Simulation summary

rev-vdW-DF2 gives the band of the bend of OH bonded to Si (mixed with the Si-O stretch of OH bonded to Si; 2 modes per cell) at the reacting site before the step O-SiMe3* + ZnEt2 → O-ZnEt* + SiMe3Et (earlier: SiMe3(NMe2) binds at O-H and loses NMe2 as HNMe2) on α-cristobalite SiO2(101) with 4.9 single silanols per nm² (1.6 nm² cell) (remark: such values missed their lab check in r2SCAN+rVV10) a harmonic wavenumber (intensity-weighted mean) of 879 cm-1.
rev-vdW-DF2 gives the band of the Si-N stretch of NH2 bonded to Si (mixed with the motion of the slab's own bonds; the higher in wavenumber of 2 such; one mode per cell) at the reacting site after the step N-H* + HfCl4 → N-HfCl3* + HCl on a-Si3N4 surface (4.3 NH2 nm⁻², 4.3 NH nm⁻²) (A_cell = 1.2 nm²) (remark: such values missed their lab check in r2SCAN+rVV10; one small patch, and a learned potential made the glass; the product may have lower forms) a harmonic wavenumber of 886 cm-1.
PBEsol gives the band of the Si-H stretch of SiH bonded to three Si (one mode per cell) at the reacting site before the step Cl* + H* → HCl(g) (at two top atoms that face each other across a trough (Ge-Cl and Ge-H)) on otherwise H-covered Si(110) (1.3 nm² cell) a harmonic wavenumber of 2108 cm-1.
rev-vdW-DF2 gives the band of the C-C stretch of CH bonded to two C and Ru (mixed with the bend of CH bonded to two C and Ru; the 4th highest in wavenumber of 4 such; one mode per cell) at the reacting site after the step C5H5* → C5H4* + H* (earlier: Cp is adsorbed alone) on clean (0001) surface of ruthenium (A_cell = 1.0 nm²) (remark: such values missed their lab check in r2SCAN+rVV10; the product may have lower forms) a harmonic wavenumber of 924 cm-1.